Ba<sub>2</sub>AgAuSb<sub>2</sub> (P-6m2, hexagonal) by r2SCAN+rVV10 => reflectance (450 nm) 42 %, reflectance (550 nm) 52 %, reflectance (633 nm) 50 %, reflectance (650 nm) 49 %
ScZr<sub>6</sub>Co<sub>2</sub> (Immm, orthorhombic) by r²SCAN => reflectance (450 nm) 55 %, reflectance (550 nm) 57 %, reflectance (633 nm) 57 %, reflectance (650 nm) 58 %